DFT results

crystal & symmetry & case & method & remark & result & measured \\
\hline
K$_2$MoO$_2$S$_2$ & C2/c, No. 15 & neutral Mo self-interstitial, periodic cell with 28 atoms & HSE06 hybrid DFT & - & computed maximum bandgap in the neighbourhood of the Fermi energy 1.609 eV; computed E$_{gap}$ (HOMO-LUMO) 1.609 eV; M$_{tot}$ per cell 2 μB & - \\
KLa$_2$TaO$_6$ & R3, No. 146 & Ba on the K site, sublattice concentration 1/4 & HSE06 hybrid DFT & - & computed maximum bandgap in the neighbourhood of the Fermi energy 3.966 eV; computed E$_{gap}$ (HOMO-LUMO) 0.844 eV; M$_{tot}$ per cell 1 μB; maximum local spin moment 0.293 μB & - \\
KH$_3$Cu$_2$P$_2$O$_8$F$_2$ & C2/m, No. 12 & neutral O vacancy (site 1 of 3), periodic cell with 36 atoms & HISS & doubtful: the run may have ended in a false, metastable or unconverged electronic or spin state & computed maximum bandgap in the neighbourhood of the Fermi energy 2.394 eV; computed E$_{gap}$ (HOMO-LUMO) 2.394 eV & - \\
Cu$_3$N & Pm$\bar{3}$m, No. 221 & - & r2SCAN0 & - & computed maximum bandgap in the neighbourhood of the Fermi energy 1.728 eV; computed E$_{gap}$ (HOMO-LUMO) 1.728 eV & optical gap = 1.92 eV (anti-ReO3, UV-vis absorption) \\